Computed values

* rock-salt YSe [Fm-3m]: r²SCAN density of states at the Fermi level 0.503 states/eV per atom, mean Fermi velocity 8.445 10⁵ m/s
* WSiC2 [P-4m2]: WC density of states at the Fermi level 0.703 states/eV per atom, mean Fermi velocity 4.009 10⁵ m/s
* Ti2SiGe [Pmmm]: r²SCAN (remark: doubtful) density of states at the Fermi level 0.496 states/eV per atom
* CoSi2 [I4/mmm]: r²SCAN density of states at the Fermi level 0.254 states/eV per atom, mean Fermi velocity 7.709 10⁵ m/s, shear modulus (Hill average) 88.77 GPa, Young's modulus (Hill average) 230.2 GPa, energy relative to the fluorite structure 432.8 meV/atom, Poisson's ratio (Hill average) 0.297 [experimental value: CoSi2 (Fm-3m): Young's modulus 160 GPa]